First-principles data

| formula | symmetry | case | functional | result |
|---|---|---|---|---|
| tetragonal Ba2 Br1 Ga1 O3 | P4/nmm, #129 | fixed Ba2InO3Br cell | GAM | direction-averaged optical dielectric constant 4.375; long-wavelength refractive index n_∞ averaged over polarisation directions 2.092; signed birefringence (n_ε − n_ω) -0.114 |
| CaAl2S4 | I422 | - | SG4 | cell volume per atom 21.0 A^3/atom |